{"formula": "NbB2", "sg": "P6/mmm", "case": "Ta migration by the interstitial mechanism", "xc": "PBEsol on r2SCAN geometries", "remark": "not checked against measurements", "migration barrier within the (001) plane [eV]": 1.16, "upper-bound activation energy for migration in three dimensions [eV]": 2.09, "highest saddle-point energy along the Ta diffusion path relative to bulk Ta [eV]": 12.62}
{"formula": "decomposition of surface-bound SiBrCl3 to surface-bound SiCl3 and Br on Si-terminated ZrSi2(021) (c < a < b)", "xc": "rev-vdW-DF2", "remark": "not checked against measurements", "reaction energy at infinite separation of the adsorbed species [eV]": -1.82}
{"formula": "a-In–Ga–Zn–O with cation ratio In:Ga:Zn = 10:1:1", "case": "O atom (of a hydroxyl; neighbours Zn at 2.14 Å (which has 4 O), In at 2.24 Å (6 O), In at 2.38 Å (6 O); H at 0.988 Å; 0.99 Å from the defect) at interstitial H (charge -1; as a hydroxyl; nearest metals In at 2.6 Å, In at 2.6 Å, In at 2.8 Å, In at 2.9 Å and Zn at 2.9 Å)", "xc": "HSE06 ΔSCF on r2SCAN geometries", "remark": "a learned potential made the glass; metals trap two of the electrons, and in HSE06 such forms are almost never as stable as charge +1; includes a lasting rearrangement of the glass; without the cell's charged background, about 0.2 eV higher per unit of positive charge", "O 1s core-level binding energy shift relative to the O average in the defect-free film [eV]": 1.10}
{"formula": "surface obtained from bare rutile GeO2(110) by removing 3.7 O per nm² and incorporating 2 F for every O lost", "case": "cell area 1.07 nm²", "xc": "RPBE//r2SCAN+rVV10", "remark": "sensitive to the slab's thickness", "surface-modification-induced change in vacuum level relative to the electrostatic potential at the slab center [eV]": 0.98}
{"formula": "HfI2* + H* → HfI* + HI* step on the (100) surface of HfN with mixed Hf/N termination", "xc": "harmonic transition-state theory on rev-vdW-DF2", "remark": "this method missed its lab check on barriers; freeing the products takes more than this barrier; a reactant or product has no intact minimum", "common logarithm of the rate constant of the forward reaction in s⁻¹ per site, at 200 °C and unit coverages": -18.3, "common logarithm of the rate constant of the forward reaction in s⁻¹ per site, at 300 °C and unit coverages": -12.8, "common logarithm of the rate constant of the forward reaction in s⁻¹ per site, at 400 °C and unit coverages": -8.9}
{"formula": "theta-Al2O3", "case": "H_i-Ga_Al complex, charge 0, spin 1/2, on the Al site with 4 O at a mean 1.77 Å, about C1 symmetry, nucleus: O with 1 H at 1.49 Å and 3 Al at 1.79 to 1.93 Å, 1.49 Å from the atom with the most spin", "xc": "HSE06", "remark": "this charge is never the stable one", "isotropic ¹⁷O hyperfine constant A_iso [MHz]": -145, "¹⁷O anisotropic hfi parameter (A∥ − a)/2 [MHz]": -32.0, "oxygen-17 quadrupole coupling constant (QCC) [MHz]": 0.61, "EFG asymmetry parameter η": 0.55, "Voronoi spin population of the atom [electrons]": 0.194, "s-orbital spin population in the atom's PAW sphere [electrons]": 0.017}
{"formula": "BP (F-43m) at 3.12% Te occupancy of the P site (1.3×10²¹ Te atoms per cm³)", "case": "non-SOC calculation, ordered array of neutral impurities, host at its undoped r2SCAN lattice constants", "xc": "LAK on r2SCAN geometries", "remark": "not checked against measurements", "dopant scattering strength for electrons 0.04 eV from the band edge at scattering vector 0.69 Å⁻¹, as rms matrix element times cell volume [eV Å³]": 17}
{"formula": "As vacancy near the interface of Al2O3 on an As-terminated In0.5Ga0.5As(001) surface", "case": "distance into In0.5Ga0.5As from interface 1 of 3.8 Å, interface 1 being the upper (001) face of In0.5Ga0.5As with As termination, against Al2O3, neighbours 2 Ga + 2 In", "xc": "r2SCAN", "remark": "one site in one model; a metastable level in HSE06; the defect moves or rebonds away from this site; includes a wider rearrangement of the stack; not converged with the cell's size; the same calculation in HSE06 missed its lab check", "trap energy E_T − E_V for the -2/-3 transition, with respect to the In0.5Ga0.5As valence band [eV]": 0.11}
{"formula": "polar orthorhombic (Pca21) ZrO2 with Lu on 6.25% of the cation sites and compensating vacancies on 1.56% of the O sites", "case": "(111) film at 0% biaxial strain, one quasi-random Zr30Lu2O63 cell, uniform polarization reversal with the polar and spacer layers swapping roles", "xc": "r2SCAN+rVV10", "remark": "not checked against measurements", "energy barrier to polarisation reversal, ΔE_b [meV per formula unit]": 34.2, "energy difference between the reversed and initial states at fixed dopant positions [meV per formula unit]": 13.5, "spontaneous polarization P_s (half the switched charge along c) [μC cm⁻²]": 48.6, "P_s along the film normal [μC cm⁻²]": 28.3}
{"formula": "SiO2 (amorphous, densified)", "case": "one HF molecule, at one cell's bottleneck, in a ring of 9 Si and 9 O atoms, centred 1.9 Å from the nearest atom of the undisturbed glass, closest contact H to O 1.55 Å", "xc": "transition-state theory on r2SCAN+rVV10", "remark": "not checked against measurements; the glass is a bond-switching model; may hold only below about 10^4 Pa; a lower path may be missing; uncertain by an order of magnitude or more; a real film may be far more permeable", "log₁₀[P/(mol m⁻¹ s⁻¹ Pa⁻¹)] (that cell, dilute gas, 25 °C)": -25.3}
{"formula": "wurtzite GaN", "sg": "P63mc, No. 186", "case": "V_N-P_N complex, charge -1, Cs symmetry, local vibrational mode: the 3rd highest of 3, in a phonon gap", "xc": "PBEsol at r2SCAN's lattice", "remark": "its lab check passed, but had no case like this", "harmonic wavenumber [cm⁻¹]": 423}
{"formula": "Al3Ni2", "sg": "P-3m1, No. 164", "case": "gold impurity atoms dissolved, element-rich limits at μ_i = μ_i(pure element) or where a vacancy formation energy reaches zero, other compounds neglected", "xc": "RPBE on r2SCAN geometries", "remark": "the same calculation in r2SCAN missed its lab check; this route is in doubt", "Q (V_Ni mechanism, equilibrium, Ni-rich, from the most stable site) [eV]": 5.06, "equilibrium activation energy for diffusion by the Al vacancy mechanism, relative to its most stable site (Ni-rich limit) [eV]": 2.49, "equilibrium activation energy for diffusion by the Ni vacancy mechanism, relative to its most stable site (Al-rich limit) [eV]": 2.85, "Q (V_Al mechanism, equilibrium, Al-rich, from the most stable site) [eV]": 5.25}
{"formula": "clean Ta(110)", "case": "surface Ta atom (bonded to 10 Ta, and to F of the adsorbate; 0.1 Å above the adsorbate-free surface's top heavy atom; one of 6 alike) beside reacted WF6 (split into F4W (on Ta) and 2 × F (on Ta)), 0.81 nm⁻² coverage", "xc": "r2SCAN+rVV10", "remark": "other products may be lower", "min. Ta-Ta bond distance [Å]": 2.79, "maximum Ta–Ta bond length [Å]": 3.30, "d(Ta–F_ads) [Å]": 2.29}
{"formula": "freestanding ZrO2 membrane with (001) faces and 6 cation layers, derived from the polar oIII polymorph (Pca2_1)", "case": "bulk polarization along c, 1×2 supercell (53 Å²) containing 1 Ca in place of Zr in the central layers and 1 O vacancy, with 2 OH⁻ bound to the positive termination and as many H⁺ to the negative", "xc": "PBEsol on r2SCAN+rVV10 geometries", "remark": "not checked against measurements; includes a rearrangement of a face; sensitive to the arrangement of H; its sign can depend on which middle layer the dopants took", "doping-induced change in the vacuum level difference (positive polar surface minus negative polar surface) [eV]": -1.21}
{"formula": "amorphous InZnO_x (In/Zn = 1/3)", "case": "O atom (bonded to 2 In and 2 Zn; 3.84 Å from the defect) at interstitial H (charge -1; as a hydroxyl; nearest metals Zn at 2.2 Å, Zn at 2.4 Å, Zn at 2.5 Å, Zn at 2.5 Å and Zn at 2.6 Å)", "xc": "LAK on r2SCAN geometries", "remark": "such values missed their lab check; a learned potential made the glass; it may ionize in a larger cell; metals trap two of the electrons, and in HSE06 such forms are almost never as stable as charge +1", "NQCC C_Q for ¹⁷O [MHz]": -1.78}
{"formula": "MoN", "sg": "Pnma, No. 62", "case": "point defect Bi_Mo, element-rich limits at μ_i = μ_i(pure element) or where a vacancy formation energy reaches zero, other compounds neglected", "xc": "optB86b-vdW on r2SCAN geometries", "remark": "not checked against measurements; the perfect host can distort, which makes this less sure", "solution energy of Bi under Mo-rich conditions, relative to bulk Bi [eV]": 5.90, "solution energy of Bi under N-rich conditions, relative to bulk Bi [eV]": 4.83}
{"formula": "2H-AlN", "case": "Zr_Al-S_N complex, charge 0, spin 1, about C3v symmetry, nucleus: N with 3 Al at 1.83 to 1.87 Å and 1 Zr at 2.12 Å, 2.12 Å from the atom with the most spin, mean of 3 alike", "xc": "PBEsol on HSE06 geometries", "a_iso(¹⁴N) [MHz]": -1.10, "¹⁴N anisotropic hyperfine constant b (A∥ = a + 2b) [MHz]": 1.17, "¹⁴N NQCC [MHz]": -0.85, "Voronoi spin population of the atom [electrons]": 0.067}
{"formula": "Ge(111) whose top Ge atoms each carry one Cl, after 14.4 O per nm² have adsorbed", "case": "reaction 1/2 O2(g) → O(surface), cell area 1.25 nm²", "xc": "HSE06//r2SCAN+rVV10", "remark": "r2SCAN+rVV10 missed its lab check on metals; a rebuilt layer, which a real surface needn't reach", "cumulative average reaction energy up to this coverage, starting from zero [eV]": -2.25, "coverage-averaged reaction energy, 7.2 nm⁻² → this coverage [eV]": -2.46}
{"formula": "amorphous InZnO_x (In/Zn = 1/2)", "case": "Zn atom (with a share of the trapped electrons; neighbours O at 1.92, 1.98 and 2.10 Å; nearest metal Zn at 2.39 Å; 1.83 Å from the defect) at an O vacancy (charge 0; the missing O was bonded to 1 In and 3 Zn; nearest metals Zn at 1.7 Å, Zn at 1.8 Å, In at 2.2 Å, Zn at 2.7 Å and In at 3.0 Å)", "xc": "r2SCAN ΔSCF", "remark": "not checked against measurements; a learned potential made the glass; it may ionize in a larger cell; includes a lasting rearrangement of the glass", "Zn 2p core-level binding energy shift relative to the Zn average in the defect-free film [eV]": -0.17}
{"formula": "the gas-phase abstraction Sc(MeCp)3 + CH3 → Sc(cyclo[C(CH2)CHCHCHCH])(MeCp)2 + CH4", "xc": "transition-state theory with Eckart tunneling on r2SCAN-D4//ωB97X-D3(BJ)", "remark": "not checked against measurements", "common logarithm of the high-pressure limiting rate coefficient in cm³ molecule⁻¹ s⁻¹ at 100 °C": -15.8, "common logarithm of the high-pressure limiting rate coefficient in cm³ molecule⁻¹ s⁻¹ at 200 °C": -15.3, "common logarithm of the high-pressure limiting rate coefficient in cm³ molecule⁻¹ s⁻¹ at 300 °C": -15.0, "common logarithm of the high-pressure limiting rate coefficient in cm³ molecule⁻¹ s⁻¹ at 400 °C": -14.7}
{"formula": "shorted Hf0.5Zr0.5O2 FeCAP (Pca21 phase, (001) orientation) with RuAl(110) on both sides", "case": "8 cation planes thick, ordered alloy, CsCl-type RuAl strained to fit the film, abrupt single-domain model, polarization counted from cubic fluorite, with 1/2 O removed and 1/2 N added for each outermost cation at its top interface, polarized toward the top interface, planes counted from the interface that the polarization points away from", "xc": "r2SCAN+rVV10", "remark": "not checked against measurements", "Fermi-level density of states of cation layer 1 [per eV per cation]": 0.067, "Fermi-level density of states of cation layer 2 [per eV per cation]": 0.0036, "Fermi-level density of states of cation layer 3 [per eV per cation]": 0.00029, "Fermi-level density of states of cation layer 4 [per eV per cation]": 2e-05, "Fermi-level density of states of cation layer 5 [per eV per cation]": 3.3e-05, "Fermi-level density of states of cation layer 6 [per eV per cation]": 0.00044}
{"formula": "Al on Si's site near the interface of SiO2 on the polar faces of 4H-SiC", "case": "1.4 Å into the 4H-SiC from interface 2, the C face, (000-1), of 4H-SiC against SiO2, at a site bonded to 4 C", "xc": "HISS", "remark": "one site in one model; the same calculation in HSE06 missed its lab check", "thermodynamic transition level ε(0/-1) relative to the 4H-SiC valence band maximum [eV]": 1.10}
{"formula": "initially bare GaAs(110), after adsorbing 5.9 F per nm²", "case": "1.35 nm² cell", "xc": "r2SCAN+rVV10", "remark": "a rebuilt layer, which a real surface needn't reach; this method missed its lab check on level shifts", "surface-modification-induced change in vacuum level relative to the electrostatic potential at the slab center [eV]": 1.62}
{"formula": "isolated Ag adatom at the B-type step (triangular microfacet) on Rh(111)", "xc": "PBEsol", "remark": "the same calculation in r2SCAN+rVV10 missed its lab check on metal adatoms", "adsorption energy at the step foot, relative to the free atom (negative = bound) [eV]": -3.340}
{"formula": "gas-phase reaction RuO(OH)F3 + H2O → RuO(OH)2F2 + HF", "xc": "ωB97M-V//ωB97X-D3(BJ)", "κ_Eck at 100 °C for the highest-lying TS": 1.3, "κ_Eck at 200 °C for the highest-lying TS": 1.2, "κ_Eck at 300 °C for the highest-lying TS": 1.1, "κ_Eck at 400 °C for the highest-lying TS": 1.1}
{"formula": "Mo", "sg": "Im-3m", "case": "B-F pair (interstitial B and F off-centre on a vacant Mo site), 108-site supercell, 2.26 Å apart, sharing no host neighbours, B beside 5 Mo, F beside 5 Mo", "xc": "r2SCAN", "offset Δr(F) from the lattice site [Å]": 1.20}
{"formula": "H-passivated Si(111) surface with one H per top-layer Si", "case": "ordered monolayer of the alkene C8H3F5 (Si-H* + R-CH=CH2 → Si-CH2CH2R*, R = pentafluorophenyl), surface density 3.13 molecules per nm², 2 in each cell", "xc": "rev-vdW-DF2", "remark": "not checked against measurements", "ΔE_rxn per molecule (vs uncoated surface + gas, negative if favourable) [eV]": -1.71, "areal reaction energy ΔE/A (uncoated surface and gas as reference, ΔE < 0 favorable) [eV/nm²]": -5.3}
{"formula": "gas-phase dissociative ionization e⁻ + SeH(OSiMe3) → Se(OSiMe3)⁺ + H + 2 e⁻", "xc": "ωB97M-V//ωB97X-D3(BJ)", "remark": "not checked against measurements", "0 K thermochemical threshold energy [eV]": 10.99}
{"formula": "Hf diffusing along the Rh(111)/TiN(111) CSL interface (Ti termination)", "case": "commensurate 16:13 interface supercell, rotated 13.9°, TiN strained -0.4%/-0.4%", "xc": "r2SCAN", "remark": "this method missed its lab check; an idealized interface", "substitutional Hf energy relative to the most stable Hf site there [eV]": 0.00}
{"formula": "Al3Nb", "sg": "I4/mmm, No. 139", "case": "Cl bound to the Nb vacancy, chlorine with 8 Al in its first coordination shell", "xc": "r2SCAN", "d_min(Cl-Al) [Å]": 2.43, "distance from Cl to the nearest ideal Nb lattice site (vacant) [Å]": 1.00}
{"formula": "rutile SnO2", "sg": "P42/mnm", "case": "Cu on Sn's site, charge 0, spin 3/2, about C2v symmetry, nucleus: O with 1 Cu at 1.92 Å and 2 Sn at 2.05 Å, 1.92 Å from the atom with the most spin", "xc": "HSE06", "remark": "the ground state is unsure", "p contribution to the site's PAW-sphere spin magnetisation [electrons]": 0.139}
{"formula": "HfO2 on InGaZnO4 (both amorphous)", "case": "O atom (bonded to 2 Zn at 1.87 to 1.96 Å and 1 In at 2.07 Å; 1.7 Å from the defect's centre; at the interface) at interstitial H (charge +1; 1.7 Å into the amorphous HfO2 from the interface) in a stack", "xc": "r2SCAN ΔSCF on HSE06 geometries", "remark": "atoms' shifts narrowly missed their lab check; one small model of the interface", "core-level O 1s binding-energy shift (relative to the mean line inside the atom's own layer without the defect) [eV]": 0.33}